Formula, Symmetry, Method, Direct-transition absorption coefficient α(589 nm) [per μm]
Ca1 Mn2 O6, "C2/m, #12", r2SCAN+U shifted to the HSE06 gap, 15